Simulation summary

[r²SCAN+rVV10//rev-vdW-DF2] the reaction BH3* → BH2* + H* on Rh(211) precovered with 1.7 hfac per nm², 1.78 nm² cell, hfac: hexafluoroacetylacetonate (remark: not checked against measurements; the layer has a lower arrangement that the search missed; the search may have missed a lower arrangement of the layer; the slab's lower magnetic state isn't used): ΔEr (each adsorbed species calculated separately) = -0.40 eV
[r²SCAN+rVV10//rev-vdW-DF2] elementary step C2H2* → CHC* + H* on the Al/Cu-terminated θ-CuAl2(101) surface (remark: not checked against measurements): ΔEr (each adsorbed species calculated separately) = 0.56 eV
[optB88-vdW//rev-vdW-DF2] elementary step C2H2* + O* → CHC* + OH* on Ir(100) (remark: not checked against measurements): ΔEr (each adsorbed species calculated separately) = 0.23 eV
[rev-vdW-DF2] reaction Al(hfac)I2* → Al(hfac)I* + I* on Al/Cu-terminated η2-CuAl(001) (axes b < c < a), hfac: hexafluoroacetylacetonate (remark: this method puts whole depositions too far uphill): ΔEr (each adsorbed species calculated separately) = -0.85 eV
[r²SCAN+rVV10] (10-10) surface of ruthenium carrying 1.1 F per nm² on the terrace, etch step *RuO + *F → RuOF(g) (the Ru is an adatom, and takes F from the terrace), lateral cell area of 0.92 nm² (remark: not checked against measurements; its electronic state is in doubt; r2SCAN+rVV10's magnetism here may be an artefact; the open-shell product is less sure): ΔE_rxn including desorption of the products = 5.96 eV